Computed values

Mg2SiO4 (Fd-3m), neutral Mg-on-Si antisite, 56-atom cell; r2SCAN+rVV10; net magnetic moment of the simulation cell (spin only): 0.000 μB; highest spin moment of any atom: 0.000 μB